When aqueous [Hf(HPO4)(OH)(H2O)4]⁺ (pentagonal bipyramidal, singlet, ligand bound by 2 phosphoryl O, protonated at phosphoryl O; ligand, in any protonation state: phosphate) is calculated with B3LYP-D4/C-PCM with 12 explicit outer waters, the mean bond length from Hf to the ligand's phosphoryl O is 2.188 Å, the mean bond length from Hf to hydroxide is 2.019 Å, the mean bond length from Hf to water is 2.221 Å, the number of hydrogen bonds donated to the outer waters is 9 and the number of hydrogen bonds accepted from the outer waters is 5.